Calculated properties

ordered Mg0.25Cd0.75S [Pmn2_1]
functional: the study of doping limits (r2SCAN, against HSE06's band edges)
Fermi-level limit for hole doping, measured upward from the top of the valence band: 0.12 eV
CBM energy minus n-type Fermi-level pinning energy: -0.61 eV